{"formula": "PtRh5B6", "sg": "R32", "xc": "MACE-MPA-0 (machine-learned potential)", "bulk modulus [GPa]": 285}
{"formula": "NiAg3", "sg": "Pm-3m", "xc": "DFT-PBE", "bulk modulus [GPa]": 110}
{"formula": "CdLa", "sg": "Pm-3m", "case": "lattice parameters set to LaZn values", "xc": "vdW-DF", "bulk modulus [GPa]": 72}
{"formula": "ordered Mg0.5Zn0.5In2O4", "sg": "F-43m", "xc": "SevenNet-0 (machine-learned potential)", "bulk modulus [GPa]": 131}